Simulation summary

Cs2SeF2Br2Cl2 [Fmmm]; PBEsol (remark: doubtful: the cell and its end members may not have kept one structure); mixing enthalpy with respect to I4/mmm Cs2SeF2Cl4 and I4/mmm Cs2SeF2Br4: 0.810 meV per atom